SCAN+rVV10 gives Si substituting for C (site 1 of 2) in Ti8C4NO3 in R-3m (6.25% Si) a N(E) within ~0.4 eV of E_F of 0.377 states/eV per atom.
rMS-RPBEl predicts that Ti3GaO6 in R3 has a N(E) within ~0.4 eV of E_F of 0.349 states/eV per atom, a spin polarization around the Fermi energy of 84.42 % and a maximum local spin moment of 1.064 Bohr magnetons.
PBEsol gives ZrTi2N in Cmmm a N(E) within ~0.4 eV of E_F of 0.599 states/eV per atom.
r2SCAN predicts that ScAl2 in P63/mmc has a N(E) within ~0.4 eV of E_F of 0.545 states/eV per atom.
HSE06 predicts that Mg2In5Bi in Pbam has a N(E) within ~0.4 eV of E_F of 0.390 states/eV per atom.
SCAN+rVV10 gives V2FeS4 in Pm a N(E) within ~0.4 eV of E_F of 0.543 states/eV per atom.
v2-sregTM predicts that Zr2Cr3Si in P6_3/mmc has a N(E) within ~0.4 eV of E_F of 0.914 states/eV per atom.
r2SCAN gives LiUN2 in I4_1/amd a N(E) within ~0.4 eV of E_F of 0.274 states/eV per atom, a spin polarization around the Fermi energy of 97.09 % and a maximum local spin moment of 0.910 Bohr magnetons.
HSE06 predicts that a neutral Sc monovacancy (11-fold site) in Sc4Ir2Pt in R-3m (28-atom cell) has a N(E) within ~0.4 eV of E_F of 0.465 states/eV per atom.
optB88-vdW predicts that a neutral H interstitial in Mg14YSn in P-6m2 (32-atom cell) has a N(E) within ~0.4 eV of E_F of 0.490 states/eV per atom.
r²SCAN-L gives a neutral native N interstitial in Hf2Zr3C2N3 in Cm (30-atom cell) a N(E) within ~0.4 eV of E_F of 0.254 states/eV per atom.
HSE06 gives Pt3Au2 in P-3m1 a N(E) within ~0.4 eV of E_F of 0.649 states/eV per atom.
HSE03 predicts that a neutral Ru-on-Cu antisite (site 8 of 8) in RuNiCu8Al2 in P3m1 (36-atom cell) has a N(E) within ~0.4 eV of E_F of 0.386 states/eV per atom.
WC predicts that Hf3Zr3CoSb2 in P-62m has a N(E) within ~0.4 eV of E_F of 0.839 states/eV per atom.
r²SCAN-L gives a neutral P interstitial in SrRh2P2 in I4/mmm (25-atom cell) a N(E) within ~0.4 eV of E_F of 0.638 states/eV per atom.
r2SCAN predicts that Mn at the Nb position in 2H-niobium disulfide in P6_3/mmc (1 in 8) (remark: doubtful: the cells may be in different spin or electronic states, so their differences needn't come from the stated change) has a N(E) within ~0.4 eV of E_F of 0.354 states/eV per atom, a spin polarization around the Fermi energy of -48.28 % and a net spin magnetization integrated over the cell of 3.13 Bohr magnetons.
r2SCAN gives Y2Fe3Al in R-3m a N(E) within ~0.4 eV of E_F of 1.053 states/eV per atom, a spin polarization around the Fermi energy of -46.43 % and a maximum local spin moment of 2.559 Bohr magnetons.
r2SCAN predicts that a neutral Al-on-Hf antisite (6-fold site) in Hf3AlN2 in P63/mmc (48-atom cell) has a N(E) within ~0.4 eV of E_F of 0.348 states/eV per atom.
HSE06 gives Pd3In2S2 in R-3m a N(E) within ~0.4 eV of E_F of 0.320 states/eV per atom.
MGGAC predicts that a neutral Nb monovacancy in HfTa4Nb2C7 in P-1 (28-atom cell) has a N(E) within ~0.4 eV of E_F of 0.234 states/eV per atom.
PBEsol predicts that W at the Ta position (site 1 of 3) in TiTa3Nb2C3 in P3m1 (1 in 12) has a N(E) within ~0.4 eV of E_F of 0.502 states/eV per atom.
HSE06 predicts that a neutral La vacancy in La2Pd4NiSb3 in P-4m2 (30-atom cell) has a N(E) within ~0.4 eV of E_F of 0.497 states/eV per atom.
r2SCAN predicts that Li4IrO5 in I4/m has a N(E) within ~0.4 eV of E_F of 0.474 states/eV per atom.
r²SCAN+SOC gives In at the Pd position in TaPd in P4/nmm (1 in 16) a N(E) within ~0.4 eV of E_F of 0.635 states/eV per atom.
PBEsol predicts that Sn at the Mg position in Mg2WRh3 in P4/mmm (1 in 8) has a N(E) within ~0.4 eV of E_F of 0.568 states/eV per atom.
r²SCAN+D3(BJ)-ATM predicts that MoSi7C8 in I-4m2 has a N(E) within ~0.4 eV of E_F of 0.074 states/eV per atom, a spin polarization around the Fermi energy of 52.49 % and a maximum local spin moment of 1.097 Bohr magnetons.
PBEsol gives Al at the Bi position in A15 Nb3Bi (1 in 8) a N(E) within ~0.4 eV of E_F of 0.912 states/eV per atom.
vdW-DF predicts that Nb2W2S5Se3 in P1 has a N(E) within ~0.4 eV of E_F of 0.384 states/eV per atom.
PBEsol predicts that a neutral Mo vacancy in Sc2MoCr in P4mm (32-atom cell) has a N(E) within ~0.4 eV of E_F of 1.116 states/eV per atom.
HSE06 predicts that S substituting for N in CrMo2CN2 in P-6m2 (1 in 8) has a N(E) within ~0.4 eV of E_F of 0.173 states/eV per atom, a spin polarization around the Fermi energy of -25.42 %, a net spin magnetization integrated over the cell of 10.58 Bohr magnetons and a maximum local spin moment of 2.556 Bohr magnetons.
GAM predicts that Sc5Sb4Te in I4/m has a N(E) within ~0.4 eV of E_F of 0.335 states/eV per atom.
rev-vdW-DF2 gives BaMg6Sn2 in P4/mmm a N(E) within ~0.4 eV of E_F of 0.344 states/eV per atom.